DFT results

Compound & Symmetry & Functional & Remark & Electron band mass [m₀] \\
\hline
LiScNiSn & F-43m & rVV10 & - & 1.18 \\
Au2HgCl3I & P1, #1 & PBEsol & doubtful: it relaxed to a cell whose proportions differ from the given one's by over 8% & 1.00 \\